Simulation summary

Calculations on Si–Ge bond cleavage in Si(OH)2F-GeH3 (a cluster model of SiGe) by HF2⁻ in aqueous solution (3 additional explicit H₂O, etchant at 1 mol L⁻¹, associative reaction path) with r2SCAN-D4/SMD//B3LYP-D4 (remark: this method missed its lab check) yield a Gibbs energy of the reactant complex relative to the separated reactants (25 °C) of 6.4 kJ/mol, a Gibbs energy of the first transition state relative to the separated reactants (Si-F forms, 25 °C) of 22.0 kJ/mol, a Gibbs energy of the first intermediate relative to the separated reactants (adduct, 25 °C) of 5.3 kJ/mol, a Gibbs energy of the second transition state relative to the separated reactants (Si-Ge breaks, 25 °C) of 35.3 kJ/mol, a Gibbs energy of the second intermediate relative to the separated reactants (with the bond broken and a new group on the center, 25 °C) of 2.0 kJ/mol and a Gibbs energy of the third transition state relative to the separated reactants (3 H transfers, 25 °C) of 0.5 kJ/mol. With LC-ωPBE-D3(BJ)/SMD//B3LYP-D4, we obtain for the aqueous cleavage of the Si-Sb bond of SiF3-SbH2 (a cluster model of antimony-doped silicon) by water (associative pathway in pure water, 3 extra explicit H2O) (remark: this method missed its lab check) a Gibbs energy of the reactant complex relative to the separated reactants (25 °C) of 28.3 kJ/mol, a Gibbs energy of the first transition state relative to the separated reactants (Si-O forms and H transfer, 25 °C) of 59.6 kJ/mol, a Gibbs energy of the first intermediate relative to the separated reactants (adduct, 25 °C) of 11.1 kJ/mol, a Gibbs energy of the second transition state relative to the separated reactants (Si-Sb breaks, 25 °C) of 58.4 kJ/mol, a Gibbs energy of the second intermediate relative to the separated reactants (with the bond broken and a new group on the center, 25 °C) of 49.7 kJ/mol and a Gibbs energy of the third transition state relative to the separated reactants (3 H transfers, 25 °C) of 53.2 kJ/mol. Calculations on the aqueous cleavage of the In-O bond of In(OH)F(H2O)-OIn(OH)2(H2O) (a cluster model of In2O3) by F⁻ (3 further explicit waters, etchant at 1 mol/L, a path on which the metal first binds the new group) with ωB97M-V/SMD//B3LYP-D4 (remark: this method missed its lab check; includes the metal's uptake of water; the metal may hold too few waters; forms with a further bridge, which can be much lower, were left out) yield a Gibbs energy of the reactant complex relative to the separated reactants (25 °C) of -51.5 kJ/mol and a Gibbs energy of the product complex relative to the separated reactants (25 °C) of -28.1 kJ/mol. With PBE0-D3(BJ)/SMD//B3LYP-D4, we obtain for the aqueous cleavage of the Si-O bond of Si(OH)2F-OSi(OH)3 (a cluster model of SiO2) by F⁻ (4 further explicit waters, etchant at 1 mol/L, associative path) (remark: this method missed its lab check) a Gibbs energy of the reactant complex relative to the separated reactants (25 °C) of -21.4 kJ/mol, a Gibbs energy of the first transition state relative to the separated reactants (Si-F forms, 25 °C) of 12.2 kJ/mol, a Gibbs energy of the intermediate relative to the separated reactants (adduct, 25 °C) of -12.6 kJ/mol, a Gibbs energy of the second transition state relative to the separated reactants (Si-O breaks, 25 °C) of 44.3 kJ/mol and a Gibbs energy of the product complex relative to the separated reactants (25 °C) of -3.2 kJ/mol. Calculations on the aqueous cleavage of the Si-O bond of Si(OSiH3)2(SiH3)-OSiH3 (a cluster model of silicon's native oxide) by HF with H3O⁺ (microsolvated by 3 additional H2O, c(preassociated etchant) = 1 mol/L, associative path) with ωB97M-V/C-PCM//B3LYP-D4 (remark: this method missed its lab check) yield a Gibbs energy of the reactant complex relative to the separated reactants (25 °C) of 49.2 kJ/mol. Calculations on the wet-etch step in which aqueous F⁻ breaks the Ti-O bond of the TiO2 cluster model Ti(OH)3-OTi(OH)3 (1 M etchant, 2 more waters treated explicitly, bond from the metal to the incoming group forms first) with r2SCAN-D4/SMD//B3LYP-D4 (remark: this method missed its lab check; includes the metal's uptake of water; the metal may hold too few waters; forms with a further bridge, which can be much lower, were left out) yield a Gibbs energy of the reactant complex relative to the separated reactants (25 °C) of -22.2 kJ/mol, a Gibbs energy of the first transition state relative to the separated reactants (Ti-F forms, 25 °C) of -7.4 kJ/mol, a Gibbs energy of the intermediate relative to the separated reactants (with the bond whole and a new group other than water on the metal, 25 °C) of -36.1 kJ/mol, a Gibbs energy of the second transition state relative to the separated reactants (Ti-O breaks, 25 °C) of 1.0 kJ/mol and a Gibbs energy of the product complex relative to the separated reactants (25 °C) of -3.4 kJ/mol. With PBE0-D3(BJ)/SMD//B3LYP-D4, we obtain for Ge–O bond cleavage in Ge(OGeH3)2(OH)-OGeH3 (a cluster model of GeO2) by HF2⁻ in aqueous solution (3 additional explicit H₂O, etchant at 1 mol L⁻¹, associative reaction path) (remark: this method missed its lab check) a Gibbs energy of the reactant complex relative to the separated reactants (25 °C) of 14.4 kJ/mol, a Gibbs energy of the first transition state relative to the separated reactants (Ge-F forms, 25 °C) of 44.0 kJ/mol, a Gibbs energy of the first intermediate relative to the separated reactants (adduct, 25 °C) of 23.4 kJ/mol, a Gibbs energy of the second intermediate relative to the separated reactants (adduct, 25 °C) of 25.1 kJ/mol and a Gibbs energy of the product complex relative to the separated reactants (25 °C) of 7.1 kJ/mol. Calculations on the aqueous cleavage of the Ti-O bond of Ti(OH)3-OTi(OH)3 (a cluster model of TiO2) by water (3 further explicit waters, in pure water, hydrolysis) with r2SCAN-D4/SMD//B3LYP-D4 (remark: this method missed its lab check; includes the metal's uptake of water; the metal may hold too few waters; forms with a further bridge, which can be much lower, were left out) yield a Gibbs energy of the reactant complex relative to the separated reactants (25 °C) of -9.6 kJ/mol and a Gibbs energy of the transition state relative to the separated reactants (Ti-O breaks, 25 °C) of 34.8 kJ/mol. Calculations on the aqueous cleavage of the Si-Si bond of SiH-Si at a corner of a ten-atom cage cut from silicon and capped with H, as on a (111) face (a cluster model of silicon) by acid hydrolysis with H3O⁺ (3 further explicit waters, etchant at 1 mol/L, direct path with no adduct) with ωB97M-V/SMD//B3LYP-D4 (remark: this method missed its lab check; probably too high, as the hydronium must stay beside the bond) yield a Gibbs energy of the reactant complex relative to the separated reactants (25 °C) of 33.8 kJ/mol, a Gibbs energy of the transition state relative to the separated reactants (Si-O forms, Si-Si breaks and H transfer, 25 °C) of 194.2 kJ/mol and a Gibbs energy of the product complex relative to the separated reactants (25 °C) of 6.1 kJ/mol. With ωB97M-V/C-PCM//B3LYP-D4, we obtain for the aqueous cleavage of the Sn-N bond of SnF3-NHSn(OH)3 (a cluster model of the oxidised surface of a nitride of Sn) by HF2⁻ (3 further explicit waters, etchant at 1 mol/L, a path on which the metal first binds the new group) (remark: this method missed its lab check; includes the metal's uptake of water; the metal may hold too few waters; forms with a further bridge, which can be much lower, were left out) a Gibbs energy of the reactant complex relative to the separated reactants (25 °C) of -182.1 kJ/mol, a Gibbs energy of the first transition state relative to the separated reactants (Sn-F forms and H transfer, 25 °C) of -147.4 kJ/mol, a Gibbs energy of the first intermediate relative to the separated reactants (with the bond whole and a new group other than water on the metal, 25 °C) of -227.4 kJ/mol, a Gibbs energy of the second transition state relative to the separated reactants (Sn-F forms, Sn-O breaks and H transfer, 25 °C) of -162.1 kJ/mol, a Gibbs energy of the second intermediate relative to the separated reactants (with the bond whole and a new group other than water on the metal, 25 °C) of -250.0 kJ/mol and a Gibbs energy of the third transition state relative to the separated reactants (Sn-O forms, Sn-N breaks and H transfer, 25 °C) of -144.5 kJ/mol. Calculations on the aqueous cleavage of the Sn-O bond of Sn(OH)3-OGa(OH)2(H2O) (a cluster model of an oxide of In, Ga, Zn or Sn, such as IGZO or ITO) by H3PO4 (3 further explicit waters, etchant at 1 mol/L, a path on which the metal first binds the new group) with ωB97M-V/C-PCM//B3LYP-D4 (remark: this method missed its lab check; includes the metal's uptake of water; the metal may hold too few waters; forms with a further bridge, which can be much lower, were left out) yield a Gibbs energy of the reactant complex relative to the separated reactants (25 °C) of -70.0 kJ/mol, a Gibbs energy of the first transition state relative to the separated reactants (Sn-O forms, 25 °C) of -67.2 kJ/mol, a Gibbs energy of the intermediate relative to the separated reactants (with the bond whole and a new group other than water on the metal, 25 °C) of -130.3 kJ/mol, a Gibbs energy of the second transition state relative to the separated reactants (Sn-O breaks and 2 H transfers, 25 °C) of -36.7 kJ/mol and a Gibbs energy of the product complex relative to the separated reactants (25 °C) of -84.4 kJ/mol. With ωB97M-V/C-PCM//B3LYP-D4, we obtain for the aqueous cleavage of the Si-Sn bond of SiH2(OH)-SnH3 (a cluster model of SiGeSn) by F⁻ (3 further explicit waters, etchant at 1 mol/L, associative path) (remark: this method missed its lab check) a Gibbs energy of the reactant complex relative to the separated reactants (25 °C) of 24.6 kJ/mol, a Gibbs energy of the first intermediate relative to the separated reactants (adduct, 25 °C) of 20.2 kJ/mol, a Gibbs energy of the second intermediate relative to the separated reactants (with the bond broken and a new group on the center, 25 °C) of -25.4 kJ/mol, a Gibbs energy of the third transition state relative to the separated reactants (H transfer, 25 °C) of 2.4 kJ/mol and a Gibbs energy of the product complex relative to the separated reactants (25 °C) of -51.7 kJ/mol. Calculations on the aqueous oxidation of the Si-H bond of Si(SiH3)2F-H (a cluster model of silicon) by H2O2 with NH3 (extra explicit H2O: 3, etchant: 1 M and preassociated, oxidation: multistep) with ωB97M-V/SMD//B3LYP-D4 (remark: this method missed its lab check) yield a Gibbs energy of the reactant complex relative to the separated reactants (25 °C) of 21.5 kJ/mol, a Gibbs energy of the intermediate relative to the separated reactants (adduct, 25 °C) of 0.9 kJ/mol and a Gibbs energy of the product complex relative to the separated reactants (25 °C) of -422.1 kJ/mol. With ωB97M-V/C-PCM//B3LYP-D4, we obtain for Ge-O bond breaking in the cluster Ge(GeH3)(OH)2-OGeH3, modelling the native oxide of germanium, by H3PO4 in aqueous solution (3 additional explicit H₂O, etchant at 1 mol L⁻¹, associative reaction path) (remark: this method missed its lab check) a Gibbs energy of the reactant complex relative to the separated reactants (25 °C) of 0.2 kJ/mol, a Gibbs energy of the first transition state relative to the separated reactants (Ge-O forms and H transfer, 25 °C) of 58.5 kJ/mol, a Gibbs energy of the intermediate relative to the separated reactants (adduct, 25 °C) of 26.8 kJ/mol and a Gibbs energy of the product complex relative to the separated reactants (25 °C) of 18.7 kJ/mol. With r2SCAN-D4/SMD//B3LYP-D4, we obtain for the aqueous Si-Si bond oxidation reaction SiH(SiH3)2-SiH3 + H2O2 (cluster model of silicon) (1 additional explicit water molecule(s), etchant 1 mol/L, stepwise oxidation) (remark: this method missed its lab check) a Gibbs energy of the reactant complex relative to the separated reactants (25 °C) of 27.7 kJ/mol, a Gibbs energy of the first transition state relative to the separated reactants (Si-O forms, 25 °C) of 136.5 kJ/mol, a Gibbs energy of the intermediate relative to the separated reactants (with the bond whole, 25 °C) of 125.9 kJ/mol, a Gibbs energy of the second transition state relative to the separated reactants (Si-O forms, Si-Si breaks and O-O breaks, 25 °C) of 115.1 kJ/mol and a Gibbs energy of the product complex relative to the separated reactants (25 °C) of -443.0 kJ/mol. With ωB97M-V/C-PCM//B3LYP-D4, we obtain for the water-induced splitting of the Si–N linkage of SiF3-NHSiH3 (a molecular model of silicon nitride) in aqueous media (associative pathway in pure water, 2 extra explicit H2O) (remark: this method missed its lab check) a Gibbs energy of the reactant complex relative to the separated reactants (25 °C) of 22.5 kJ/mol, a Gibbs energy of the first transition state relative to the separated reactants (Si-O forms, 25 °C) of 24.5 kJ/mol, a Gibbs energy of the first intermediate relative to the separated reactants (adduct, 25 °C) of 10.9 kJ/mol, a Gibbs energy of the second transition state relative to the separated reactants (Si-O forms, 25 °C) of 47.8 kJ/mol, a Gibbs energy of the second intermediate relative to the separated reactants (adduct, 25 °C) of 45.0 kJ/mol and a Gibbs energy of the third transition state relative to the separated reactants (Si-O breaks and H transfer, 25 °C) of 44.0 kJ/mol. Calculations on Si–N bond cleavage in the silicon oxynitride cluster model Si(OSiH3)3-NHSiH3 by H2F3⁻ in aqueous solution (3 additional explicit H₂O, etchant at 1 mol L⁻¹, associative reaction path) with ωB97M-V/SMD//B3LYP-D4 (remark: this method missed its lab check) yield a Gibbs energy of the reactant complex relative to the separated reactants (25 °C) of 25.9 kJ/mol, a Gibbs energy of the first transition state relative to the separated reactants (Si-F forms and 2 H transfers, 25 °C) of 50.8 kJ/mol, a Gibbs energy of the first intermediate relative to the separated reactants (adduct, 25 °C) of 31.3 kJ/mol, a Gibbs energy of the second transition state relative to the separated reactants (H transfer, 25 °C) of 44.7 kJ/mol, a Gibbs energy of the second intermediate relative to the separated reactants (adduct, 25 °C) of -0.8 kJ/mol and a Gibbs energy of the third transition state relative to the separated reactants (Si-N breaks, 25 °C) of 12.1 kJ/mol. Calculations on the aqueous oxidation of the Si-H bond of SiH2(NH2)-H (a cluster model of hydrogen-rich nitride or polysilazane) by HO2⁻ (3 further explicit waters, etchant at 1 mol/L, multistep oxidation) with r2SCAN-D4/SMD//B3LYP-D4 (remark: this method missed its lab check) yield a Gibbs energy of the reactant complex relative to the separated reactants (25 °C) of 9.1 kJ/mol, a Gibbs energy of the first intermediate relative to the separated reactants (adduct, 25 °C) of 8.1 kJ/mol, a Gibbs energy of the second transition state relative to the separated reactants (H transfer, 25 °C) of 11.1 kJ/mol, a Gibbs energy of the second intermediate relative to the separated reactants (adduct, 25 °C) of -28.1 kJ/mol, a Gibbs energy of the third transition state relative to the separated reactants (Si-O forms, 25 °C) of 21.7 kJ/mol and a Gibbs energy of the third intermediate relative to the separated reactants (adduct, 25 °C) of -12.9 kJ/mol. Calculations on the aqueous-phase Si-H cleavage reaction between HF and the SiH(GeH3)(OH)-H cluster representing SiGe (3 additional explicit H₂O, etchant at 1 mol L⁻¹, associative reaction path) with PBE0-D3(BJ)/SMD//B3LYP-D4 (remark: this method missed its lab check) yield a Gibbs energy of the reactant complex relative to the separated reactants (25 °C) of 17.2 kJ/mol, a Gibbs energy of the intermediate relative to the separated reactants (adduct, 25 °C) of 56.1 kJ/mol, a Gibbs energy of the second transition state relative to the separated reactants (Si-H breaks and H transfer, 25 °C) of 60.9 kJ/mol and a Gibbs energy of the product complex relative to the separated reactants (25 °C) of -63.7 kJ/mol. With ωB97M-V/C-PCM//B3LYP-D4, we obtain for the HF2⁻-induced splitting of the Si–Si linkage in Si(SiH3)3-SiH3 (a molecular model of silicon) in water with NH4⁺ present (3 extra explicit H2O, [preassociated etchant] = 1 M, direct route, no adduct) (remark: this method missed its lab check) a Gibbs energy of the reactant complex relative to the separated reactants (25 °C) of 40.9 kJ/mol, a Gibbs energy of the transition state relative to the separated reactants (Si-F forms, Si-Si breaks and H transfer, 25 °C) of 143.4 kJ/mol and a Gibbs energy of the product complex relative to the separated reactants (25 °C) of -25.8 kJ/mol. Calculations on the Si(NHSiH3)F2-NHSiH3 + 2 HF reaction in water (Si–N cleavage, silicon nitride cluster model) (microsolvated by 3 additional H2O, c(preassociated etchant) = 1 mol/L, associative path) with ωB97M-V/C-PCM//B3LYP-D4 (remark: this method missed its lab check) yield a Gibbs energy of the reactant complex relative to the separated reactants (25 °C) of 40.0 kJ/mol, a Gibbs energy of the first transition state relative to the separated reactants (Si-F forms and H transfer, 25 °C) of 57.4 kJ/mol, a Gibbs energy of the first intermediate relative to the separated reactants (adduct, 25 °C) of 32.4 kJ/mol, a Gibbs energy of the second intermediate relative to the separated reactants (adduct, 25 °C) of 1.1 kJ/mol, a Gibbs energy of the third intermediate relative to the separated reactants (adduct, 25 °C) of 22.0 kJ/mol and a Gibbs energy of the fourth intermediate relative to the separated reactants (adduct, 25 °C) of -28.8 kJ/mol. Calculations on HF2⁻ attack, with NH4⁺, on the Si-Si bond of Si(OH)F-Si in water, at an edge site of a ten-atom Si cluster capped with H that models a Si(100) surface (microsolvated by 3 additional H2O, c(preassociated etchant) = 1 mol/L, associative path) with LC-ωPBE-D3(BJ)/SMD//B3LYP-D4 (remark: this method missed its lab check) yield a Gibbs energy of the reactant complex relative to the separated reactants (25 °C) of 14.8 kJ/mol, a Gibbs energy of the first transition state relative to the separated reactants (Si-F forms and 2 H transfers, 25 °C) of 37.6 kJ/mol, a Gibbs energy of the first intermediate relative to the separated reactants (adduct, 25 °C) of 16.5 kJ/mol, a Gibbs energy of the second transition state relative to the separated reactants (Si-Si breaks, 25 °C) of 66.5 kJ/mol, a Gibbs energy of the second intermediate relative to the separated reactants (with the bond broken and a new group on the center, 25 °C) of 55.6 kJ/mol and a Gibbs energy of the product complex relative to the separated reactants (25 °C) of -90.2 kJ/mol. With PBE0-D3(BJ)/SMD//B3LYP-D4, we obtain for Si–Ge bond cleavage in SiH2(GeH3)-GeH3 (a cluster model of SiGe) by OH⁻ in aqueous solution (associative path, 1 extra explicit water, 1 M etchant) (remark: this method missed its lab check; with so few waters the separated reactants lie too high, so the etchant seems too reactive) a Gibbs energy of the reactant complex relative to the separated reactants (25 °C) of 25.7 kJ/mol, a Gibbs energy of the first transition state relative to the separated reactants (Si-O forms, 25 °C) of 42.9 kJ/mol, a Gibbs energy of the first intermediate relative to the separated reactants (adduct, 25 °C) of -4.4 kJ/mol, a Gibbs energy of the second transition state relative to the separated reactants (Si-Ge breaks, 25 °C) of 17.0 kJ/mol, a Gibbs energy of the second intermediate relative to the separated reactants (with the bond broken and a new group on the center, 25 °C) of -10.0 kJ/mol and a Gibbs energy of the third transition state relative to the separated reactants (H transfer, 25 °C) of -0.4 kJ/mol. With r2SCAN-D4/SMD//B3LYP-D4, we obtain for the aqueous cleavage of the Si-N bond of SiF3-N(SiH3)2 (a cluster model of silicon nitride) by H3PO4 (1 further explicit water, etchant at 1 mol/L, associative path) (remark: this method missed its lab check) a Gibbs energy of the reactant complex relative to the separated reactants (25 °C) of 26.1 kJ/mol, a Gibbs energy of the first transition state relative to the separated reactants (Si-O forms, 25 °C) of 29.8 kJ/mol, a Gibbs energy of the first intermediate relative to the separated reactants (adduct, 25 °C) of 13.4 kJ/mol, a Gibbs energy of the second transition state relative to the separated reactants (H transfer, 25 °C) of 32.2 kJ/mol, a Gibbs energy of the second intermediate relative to the separated reactants (adduct, 25 °C) of 11.9 kJ/mol and a Gibbs energy of the third transition state relative to the separated reactants (Si-N breaks, 25 °C) of 23.1 kJ/mol. Calculations on the silicon nitride wet-etch step in which aqueous HF with H3PO4 breaks the Si-N bond of the model cluster Si(NH2)(OH)2-NHSiH3 (microsolvated by 3 additional H2O, c(preassociated etchant) = 1 mol/L, associative path) with LC-ωPBE-D3(BJ)/SMD//B3LYP-D4 (remark: this method missed its lab check) yield a Gibbs energy of the reactant complex relative to the separated reactants (25 °C) of -13.7 kJ/mol, a Gibbs energy of the first transition state relative to the separated reactants (Si-O forms, 25 °C) of 7.5 kJ/mol, a Gibbs energy of the first intermediate relative to the separated reactants (adduct, 25 °C) of -19.3 kJ/mol, a Gibbs energy of the second transition state relative to the separated reactants (H transfer, 25 °C) of -13.8 kJ/mol, a Gibbs energy of the second intermediate relative to the separated reactants (adduct, 25 °C) of -46.7 kJ/mol and a Gibbs energy of the third transition state relative to the separated reactants (Si-F forms and H transfer, 25 °C) of -10.4 kJ/mol. Calculations on the attack of OH⁻, accompanied by N(CH3)4⁺, that cleaves the Si–O bond of Si(OH)F2-OSi(OH)3 (a molecular model of SiO2) in water (microsolvated by 3 additional H2O, c(preassociated etchant) = 1 mol/L, associative path) with LC-ωPBE-D3(BJ)/SMD//B3LYP-D4 (remark: this method missed its lab check) yield a Gibbs energy of the reactant complex relative to the separated reactants (25 °C) of -58.6 kJ/mol, a Gibbs energy of the first intermediate relative to the separated reactants (adduct, 25 °C) of -15.2 kJ/mol, a Gibbs energy of the second transition state relative to the separated reactants (2 H transfers, 25 °C) of -18.8 kJ/mol, a Gibbs energy of the second intermediate relative to the separated reactants (adduct, 25 °C) of -84.0 kJ/mol, a Gibbs energy of the third transition state relative to the separated reactants (Si-O breaks, 25 °C) of -8.3 kJ/mol and a Gibbs energy of the product complex relative to the separated reactants (25 °C) of -36.9 kJ/mol. Calculations on the aqueous cleavage of the Si-O bond of SiF3-OAl(OH)3⁻ (a cluster model of a silicate of Al) by water (associative pathway in pure water, 3 extra explicit H2O) with ωB97M-V/SMD//B3LYP-D4 (remark: this method missed its lab check; includes the metal's uptake of water; the metal may hold too few waters; forms with a further bridge, which can be much lower, were left out) yield a Gibbs energy of the reactant complex relative to the separated reactants (25 °C) of 6.9 kJ/mol, a Gibbs energy of the first transition state relative to the separated reactants (Si-O forms, 25 °C) of 20.9 kJ/mol, a Gibbs energy of the first intermediate relative to the separated reactants (adduct, 25 °C) of 14.3 kJ/mol, a Gibbs energy of the second transition state relative to the separated reactants (H transfer, 25 °C) of 31.7 kJ/mol, a Gibbs energy of the second intermediate relative to the separated reactants (adduct, 25 °C) of 7.2 kJ/mol and a Gibbs energy of the third transition state relative to the separated reactants (H transfer, 25 °C) of 18.7 kJ/mol. Calculations on the oxidative attack of H2O2 together with HF on the Si–Si bond of the silicon model cluster SiH2F-SiH3 in water (3 extra explicit H2O, preassociated etchant at 1 mol/L, concerted oxidation) with ωB97M-V/SMD//B3LYP-D4 (remark: this method missed its lab check) yield a Gibbs energy of the reactant complex relative to the separated reactants (25 °C) of 21.5 kJ/mol, a Gibbs energy of the transition state relative to the separated reactants (3 Si-O bonds form, Si-Si breaks, O-O breaks and 4 H transfers, 25 °C) of 76.5 kJ/mol and a Gibbs energy of the product complex relative to the separated reactants (25 °C) of -522.5 kJ/mol. Calculations on the aqueous cleavage of the Si-O bond of Si(CH2OH)(OH)2-OSiH3 (a cluster model of a low-k film or a silane's monolayer) by H3PO4 (3 further explicit waters, etchant at 1 mol/L, associative path) with ωB97M-V/C-PCM//B3LYP-D4 (remark: this method missed its lab check) yield a Gibbs energy of the reactant complex relative to the separated reactants (25 °C) of 6.1 kJ/mol, a Gibbs energy of the first intermediate relative to the separated reactants (adduct, 25 °C) of 49.0 kJ/mol, a Gibbs energy of the second transition state relative to the separated reactants (H transfer, 25 °C) of 61.6 kJ/mol, a Gibbs energy of the second intermediate relative to the separated reactants (adduct, 25 °C) of 49.7 kJ/mol, a Gibbs energy of the third transition state relative to the separated reactants (Si-O breaks, 25 °C) of 53.2 kJ/mol and a Gibbs energy of the product complex relative to the separated reactants (25 °C) of 21.8 kJ/mol. Calculations on Sn-O bond breaking by H2O2(aq), without O-O scission, in SnO2 modeled as a Sn(OH)2F-OSn(OH)3 cluster (1 M etchant, 3 more waters treated explicitly, bond from the metal to the incoming group forms first) with LC-ωPBE-D3(BJ)/SMD//B3LYP-D4 (remark: this method missed its lab check; includes the metal's uptake of water; the metal may hold too few waters; forms with a further bridge, which can be much lower, were left out) yield a Gibbs energy of the reactant complex relative to the separated reactants (25 °C) of -82.7 kJ/mol, a Gibbs energy of the first transition state relative to the separated reactants (Sn-O forms, 25 °C) of -65.6 kJ/mol, a Gibbs energy of the first intermediate relative to the separated reactants (with the bond whole and a new group other than water on the metal, 25 °C) of -93.5 kJ/mol, a Gibbs energy of the second transition state relative to the separated reactants (H transfer, 25 °C) of -70.5 kJ/mol, a Gibbs energy of the second intermediate relative to the separated reactants (with the bond whole and a new group other than water on the metal, 25 °C) of -97.6 kJ/mol and a Gibbs energy of the third transition state relative to the separated reactants (Sn-O breaks and H transfer, 25 °C) of -49.3 kJ/mol. With ωB97M-V/C-PCM//B3LYP-D4, we obtain for the aqueous reaction Si(NHSiH3)3-NH2 + H3PO4 + H3O⁺ (Si–N cleavage, silicon nitride cluster model) (microsolvated by 3 additional H2O, c(preassociated etchant) = 1 mol/L, associative path) (remark: this method missed its lab check) a Gibbs energy of the reactant complex relative to the separated reactants (25 °C) of -6.7 kJ/mol, a Gibbs energy of the first transition state relative to the separated reactants (Si-O forms, 25 °C) of 5.5 kJ/mol, a Gibbs energy of the first intermediate relative to the separated reactants (adduct, 25 °C) of -1.7 kJ/mol, a Gibbs energy of the second transition state relative to the separated reactants (H transfer, 25 °C) of -1.5 kJ/mol, a Gibbs energy of the second intermediate relative to the separated reactants (adduct, 25 °C) of -35.7 kJ/mol and a Gibbs energy of the third transition state relative to the separated reactants (Si-N breaks, 25 °C) of -25.4 kJ/mol. With ωB97M-V/SMD//B3LYP-D4, we obtain for the aqueous cleavage of the Si-Ge bond of SiH2-Ge on an edge of a ten-atom cage cut from silicon and capped with H, as on a (100) face, with Si elsewhere (a cluster model of SiGe) by F⁻ (3 further explicit waters, etchant at 1 mol/L, associative path) (remark: this method missed its lab check) a Gibbs energy of the reactant complex relative to the separated reactants (25 °C) of 30.4 kJ/mol, a Gibbs energy of the first transition state relative to the separated reactants (Si-F forms, 25 °C) of 52.7 kJ/mol, a Gibbs energy of the first intermediate relative to the separated reactants (adduct, 25 °C) of 38.6 kJ/mol, a Gibbs energy of the second intermediate relative to the separated reactants (with the bond broken and a new group on the center, 25 °C) of 43.3 kJ/mol, a Gibbs energy of the third transition state relative to the separated reactants (Si-O forms and H transfer, 25 °C) of 85.3 kJ/mol and a Gibbs energy of the product complex relative to the separated reactants (25 °C) of -3.2 kJ/mol.